[DFT-r2SCAN] cubic Ta6AlSb [Pm-3]: volume per atom = 17.9 A^3/atom
[DFT-r2SCAN] monoclinic TiTa8Nb2 [C2/m]: volume per atom = 18.0 A^3/atom
[r2SCAN+U] MgMn2Fe2(PO4)4 [P1]: volume per atom = 11.7 A^3/atom
[DFT-r2SCAN] orthorhombic Cs3ClF6 [Immm]: volume per atom = 22.7 A^3/atom
[DFT-r2SCAN] Y3P2Se [I4/mmm]: volume per atom = 23.2 A^3/atom
[r2SCAN+rVV10] BeInCl3 [C2/m]: volume per atom = 24.2 A^3/atom
[DFT-r2SCAN] Ta6NbAl [Pm-3]: volume per atom = 17.9 A^3/atom
[DFT-r2SCAN] hexagonal La2YCu6 [P6/mmm]: volume per atom = 19.8 A^3/atom